The Si_In–H_i pair in InP (indium phosphide) (charge +1, spin 1/2, about C3v symmetry, nucleus: In with 4 P at 2.55 to 2.56 Å, 6.23 Å from the atom with the most spin, mean of 3 alike) was studied in PBEsol on HSE06 geometries (remark: this charge is never the stable one; the isotropic part lacks core polarization), where its A_iso(¹¹⁵In) equals 39.6 MHz and its axial hyperfine parameter b for indium-115 (with A∥ = a + 2b) equals 2.17 MHz. Within r2SCAN on HSE06 geometries, Sn on In's site next to interstitial O in bixbyite In2O3 (space group Ia-3) (charge 0, spin 1/2, on the In site with 6 O at a mean 2.19 Å, about C1 symmetry, nucleus: In with 6 O at 2.12 to 2.28 Å, 2.53 Å from the atom with the most spin) (remark: this charge is never the stable one; the isotropic part lacks core polarization) is found to have an A_iso(¹¹⁵In) of -103 MHz and an axial hyperfine parameter b for indium-115 (with A∥ = a + 2b) of 3.07 MHz. In on Sn's site next to In on Sn's site in rutile SnO2 (space group P42/mnm) (charge 0, spin 1, about Cs symmetry, nucleus: In with 6 O at 2.07 to 2.23 Å, part of the defect, 2.23 Å from the atom with the most spin) was studied in HSE (remark: the isotropic part lacks core polarization), where its A_iso(¹¹⁵In) equals -30.9 MHz and its axial hyperfine parameter b for indium-115 (with A∥ = a + 2b) equals -0.75 MHz. Within r2SCAN on HSE06 geometries, Mg on Zn's site next to W on In's site in InGaZnO4 (space group P2/m) (Ga and Zn ordered in rows, charge +1, spin 1, on the In site with 6 O at a mean 2.19 Å, about C1 symmetry, nucleus: In with 6 O at 2.14 to 2.23 Å, 3.34 Å from the atom with the most spin) (remark: sensitive to the k-mesh; the isotropic part lacks core polarization) is found to have an A_iso(¹¹⁵In) of 304 MHz and an axial hyperfine parameter b for indium-115 (with A∥ = a + 2b) of 2.60 MHz.